DFT results

InAlO3 (space group R32); HSE; computed E_gap: 4.2 eV
ZrCS (space group C2/m); GGA-PBE; V/N: 15 Å³ per atom
Ta₂W₂Mo (space group Cm); PET-OMat-S (machine-learned potential); arithmetic mean of the Voigt and Reuss shear moduli: 82.13 GPa; E_Hill: 221.3 GPa; isotropic Poisson ratio (VRH): 0.347; longitudinal sound speed in the polycrystalline material: 4.640 km s⁻¹; aggregate shear-wave velocity V_S: 2.244 km s⁻¹; Debye temperature from elastic constants: 293.1 K
LuLa(11-20) slab (space group P-6m2), 8.9 Å thin film; PET-OMat-S (machine-learned potential); surface energy σ: 0.8 J/m2
gamma-CuBr(110) slab (space group F-43m), 4.0 Å thin film; CHGNet 0.3.0 (machine-learned potential); surface energy σ: 0.0 J/m2
TaNbRu2 (space group P4/mmm); GGA-PBEsol; density of electronic states g(E) within roughly 0.2 eV on either side of the Fermi level: 0.839 states/eV per atom; ⟨v_F⟩: 4.141 10⁵ m/s; arithmetic mean of the Voigt and Reuss shear moduli: 88.15 GPa; E_Hill: 237.1 GPa; C11: 426.6 GPa; C12: 151.7 GPa
CoAl (space group P2₁3), neutral aluminum-on-cobalt antisite (AlCo), 32 atoms per supercell; r²SCAN; spin polarisation near the Fermi level: -36.38 %; net spin magnetization integrated over the cell: 10.34 μB; maximum local spin moment: 1.020 μB
fcc Co(111) slab, 4.0 Å thin film; GGA-PBE; density of electronic states g(E) within roughly 0.2 eV on either side of the Fermi level: 0.751 states/eV per atom; spin polarisation near the Fermi level: -57.29 %; maximum local spin moment: 1.728 μB
BaPb(010) slab (space group Cmcm), 6.5 Å thin film; GGA-PBE; density of electronic states g(E) within roughly 0.2 eV on either side of the Fermi level: 0.280 states/eV per atom
TaNbAsP(010) slab (space group Imm2), 3.4 Å thin film; GGA-PBE; avg. NN distance r_NN: 2.458 angstrom; film thickness measured between the outermost atomic centers: 4.776 angstrom; min. internuclear distance: 2.416 angstrom
GeSi₃(001) slab (space group P2/m), H-terminated 13.4 Å slab; GGA-PBE; CBM depth below vacuum: 3.5 eV
zinc-blende InSb(110) slab (space group F-43m), 9.4 Å thin film; revPBE; CBM depth below vacuum: 3.7 eV [measured: electron affinity 4.59 eV (single crystal, (110) face, photoelectric threshold minus gap)]
FeNiB2 (space group P21/m), (010) surface, 9.0 Å film; PW91 (remark: doubtful); density of electronic states g(E) within roughly 0.2 eV on either side of the Fermi level: 0.451 states/eV per atom
LuAl₃O₆ (space group R3), substitutional germanium impurity at the aluminum site (GeAl) (site 1 of 3), substitution level 1/12; PBE+D3(BJ) (remark: doubtful: it includes the strain energy of another functional's geometry); substitution energy: 5.3 eV
Sr₂SeS(110) slab (space group P4/mmm), 9.3 Å thin film; GGA-PBE; CBM depth below vacuum: 2.1 eV
MgSn₃O₄ (space group Amm2); PBEsol+D3; V/N: 17 Å³ per atom